With r²SCAN+rVV10 with HSE06 band edges, we obtain for a germanium vacancy (V(Ge)) in PdGeO4 in C2/m a zero-phonon line for hole capture in charge state -1 of 1.86 eV, a relaxation energy for hole capture in charge state -1 of 0.34 eV, a mean energy of the phonons coupled to hole capture by a centre of charge -1 of 45 meV, a lower bound on the Huang–Rhys factor S for hole capture in charge state -1 of 7.6, a classical activation energy for non-radiative capture of a hole by the defect with charge -1 of 1.67 eV and a peak emission energy E_em for hole capture at charge -1 (if radiative) of 1.52 eV. Calculations on an oxygen vacancy (V(O)) in Sn3Ba2O8 in C2/m (crystallographic position 8j, x/a = 0.09, y/b = 0.22, z/c = 0.89) with r²SCAN with HSE06 band edges (remark: further charges may be stable) yield a zero-phonon line for hole capture in charge state 0 of 2.32 eV, a relaxation energy for hole capture in charge state 0 of 1.31 eV, a mean energy of the phonons coupled to hole capture by a centre of charge 0 of 37 meV, a lower bound on the Huang–Rhys factor S for hole capture in charge state 0 of 35.0, a classical activation energy for non-radiative capture of a hole by the defect with charge 0 of 0.20 eV and a peak emission energy E_em for hole capture at charge 0 (if radiative) of 1.01 eV. With r²SCAN with HSE06 band edges, we obtain for a tellurium vacancy (V(Te)) in AlScTeO6 in P-31c (remark: further charges may be stable) a zero-phonon transition energy for electron capture by the q = -1 defect of 2.67 eV, a Franck–Condon shift for electron capture at charge -1 of 1.16 eV, a mean phonon energy E_ph for capture of an electron by the -1 charge state of 63 meV, a lower bound to the Huang-Rhys S factor for electron capture at a centre in charge state -1 of 18.3, a classical electron capture barrier ΔE_b (initial charge -1) of 0.49 eV and a peak photon energy emitted if electron capture by the -1 charge state is radiative of 1.51 eV. With r²SCAN with HSE06 band edges, we obtain for P on Si's site in Ag2CdSiSe2S2 in C2 (remark: further charges may be stable) a zero-phonon line for hole capture in charge state -1 of 1.33 eV, a relaxation energy for hole capture in charge state -1 of 0.70 eV, a peak emission energy E_em for hole capture at charge -1 (if radiative) of 0.63 eV and an emission FWHM at 300 K for hole capture in charge state -1 of 0.45 eV. With r²SCAN with HSE06 band edges, we obtain for the sulfur self-interstitial (S(i)) in BeCdS2 in Pna21 a zero-phonon line for hole capture in charge state -2 of 2.74 eV, a relaxation energy for hole capture in charge state -2 of 0.76 eV, a mean energy of the phonons coupled to hole capture by a centre of charge -2 of 33 meV, a lower bound on the Huang–Rhys factor S for hole capture in charge state -2 of 23.1, a classical activation energy for non-radiative capture of a hole by the defect with charge -2 of 1.30 eV and a peak emission energy E_em for hole capture at charge -2 (if radiative) of 1.98 eV. Calculations on a magnesium substitutional on yttrium (Mg(Y)) in ScY3O6 in R-3 with r²SCAN with HSE06 band edges (remark: further charges may be stable) yield a zero-phonon transition energy for electron capture by the q = 0 defect of 4.95 eV, a Franck–Condon shift for electron capture at charge 0 of 1.10 eV, a mean phonon energy E_ph for capture of an electron by the 0 charge state of 52 meV, a lower bound to the Huang-Rhys S factor for electron capture at a centre in charge state 0 of 20.9, a classical electron capture barrier ΔE_b (initial charge 0) of 3.39 eV and a peak photon energy emitted if electron capture by the 0 charge state is radiative of 3.86 eV. Calculations on a nitrogen antisite on the bismuth site (N(Bi)) in BiMg3N in Pm-3m with r²SCAN with HSE06 band edges yield a zero-phonon transition energy for electron capture by the q = +2 defect of 0.89 eV, a Franck–Condon shift for electron capture at charge +2 of 0.26 eV, a mean phonon energy E_ph for capture of an electron by the +2 charge state of 37 meV, a lower bound to the Huang-Rhys S factor for electron capture at a centre in charge state +2 of 7.0, a classical electron capture barrier ΔE_b (initial charge +2) of 0.38 eV and a peak photon energy emitted if electron capture by the +2 charge state is radiative of 0.63 eV. Calculations on a chromium substitutional on yttrium (Cr(Y)) in Y2OS2 in P21/c (4e (0.36, 0.55, 0.25)) with r²SCAN with HSE06 band edges (remark: further charges may be stable) yield a zero-phonon transition energy for electron capture by the q = 0 defect of 1.94 eV, a Franck–Condon shift for electron capture at charge 0 of 0.80 eV, a mean phonon energy E_ph for capture of an electron by the 0 charge state of 31 meV, a lower bound to the Huang-Rhys S factor for electron capture at a centre in charge state 0 of 25.7, a classical electron capture barrier ΔE_b (initial charge 0) of 0.41 eV and a peak photon energy emitted if electron capture by the 0 charge state is radiative of 1.14 eV. With r²SCAN with HSE06 band edges, we obtain for a bismuth substitutional on gallium (Bi(Ga)) in gallium mononitride (remark: further charges may be stable) a zero-phonon line for hole capture in charge state 0 of 1.96 eV, a relaxation energy for hole capture in charge state 0 of 0.51 eV, a mean energy of the phonons coupled to hole capture by a centre of charge 0 of 65 meV, a lower bound on the Huang–Rhys factor S for hole capture in charge state 0 of 7.9, a classical activation energy for non-radiative capture of a hole by the defect with charge 0 of 1.01 eV and a peak emission energy E_em for hole capture at charge 0 (if radiative) of 1.44 eV. With r²SCAN with HSE06 band edges, we obtain for a silicon antisite on the gallium site (Si(Ga)) in Ga2SrSi2O8 in P21/c (4e (0.07, 0.69, 0.05)) (remark: further charges may be stable) a zero-phonon line for hole capture in charge state 0 of 5.53 eV, a relaxation energy for hole capture in charge state 0 of 2.08 eV, a mean energy of the phonons coupled to hole capture by a centre of charge 0 of 62 meV, a lower bound on the Huang–Rhys factor S for hole capture in charge state 0 of 33.8, a classical activation energy for non-radiative capture of a hole by the defect with charge 0 of 1.43 eV and a peak emission energy E_em for hole capture at charge 0 (if radiative) of 3.45 eV. With r²SCAN with HSE06 band edges, we obtain for F on S's site in LaCuOS in P4/nmm a zero-phonon transition energy for electron capture by the q = 0 defect of 1.74 eV, a Franck–Condon shift for electron capture at charge 0 of 1.02 eV, a mean phonon energy E_ph for capture of an electron by the 0 charge state of 16 meV, a lower bound to the Huang-Rhys S factor for electron capture at a centre in charge state 0 of 62.4, a classical electron capture barrier ΔE_b (initial charge 0) of 0.13 eV and a peak photon energy emitted if electron capture by the 0 charge state is radiative of 0.72 eV. Calculations on a chlorine substitutional on sulfur (Cl(S)) in strontium disulfide in I4/mcm with r²SCAN with HSE06 band edges (remark: further charges may be stable) yield a zero-phonon transition energy for electron capture by the q = 0 defect of 1.41 eV, a Franck–Condon shift for electron capture at charge 0 of 0.59 eV, a mean phonon energy E_ph for capture of an electron by the 0 charge state of 28 meV, a lower bound to the Huang-Rhys S factor for electron capture at a centre in charge state 0 of 21.0, a classical electron capture barrier ΔE_b (initial charge 0) of 0.28 eV and a peak photon energy emitted if electron capture by the 0 charge state is radiative of 0.81 eV. Calculations on a fluorine substitutional on oxygen (F(O)) in bridgmanite (magnesium metasilicate) in Pnma (4c site (0.47, 0.25, 0.6)) with r²SCAN with HSE06 band edges (remark: further charges may be stable) yield a zero-phonon line for hole capture in charge state -1 of 7.02 eV, a relaxation energy for hole capture in charge state -1 of 2.14 eV, a mean energy of the phonons coupled to hole capture by a centre of charge -1 of 80 meV, a lower bound on the Huang–Rhys factor S for hole capture in charge state -1 of 26.6, a classical activation energy for non-radiative capture of a hole by the defect with charge -1 of 2.78 eV and a peak emission energy E_em for hole capture at charge -1 (if radiative) of 4.88 eV. Calculations on interstitial hydrogen (H(i)) in layered lithium niobite with r²SCAN with HSE06 band edges yield a zero-phonon line for hole capture in charge state 0 of 1.50 eV, a relaxation energy for hole capture in charge state 0 of 0.39 eV, a mean energy of the phonons coupled to hole capture by a centre of charge 0 of 72 meV, a lower bound on the Huang–Rhys factor S for hole capture in charge state 0 of 5.4, a classical activation energy for non-radiative capture of a hole by the defect with charge 0 of 0.80 eV and a peak emission energy E_em for hole capture at charge 0 (if radiative) of 1.12 eV. Calculations on an aluminum substitutional on zinc (Al(Zn)) in double perovskite PtZnLa2O6 with r²SCAN with HSE06 band edges yield a zero-phonon line for hole capture in charge state 0 of 2.47 eV, a relaxation energy for hole capture in charge state 0 of 0.91 eV, a mean energy of the phonons coupled to hole capture by a centre of charge 0 of 53 meV, a lower bound on the Huang–Rhys factor S for hole capture in charge state 0 of 17.3, a classical activation energy for non-radiative capture of a hole by the defect with charge 0 of 0.66 eV and a peak emission energy E_em for hole capture at charge 0 (if radiative) of 1.55 eV. Calculations on a rubidium vacancy (V(Rb)) in InRb6P3S14 in C2/c (on the 8f position with (x, y, z) = (0.09, 0.12, 0.09)) with r²SCAN+rVV10 with HSE06 band edges (remark: further charges may be stable) yield a zero-phonon transition energy for electron capture by the q = 0 defect of 2.17 eV, a Franck–Condon shift for electron capture at charge 0 of 0.84 eV, a mean phonon energy E_ph for capture of an electron by the 0 charge state of 38 meV, a lower bound to the Huang-Rhys S factor for electron capture at a centre in charge state 0 of 22.0, a classical electron capture barrier ΔE_b (initial charge 0) of 0.52 eV and a peak photon energy emitted if electron capture by the 0 charge state is radiative of 1.33 eV.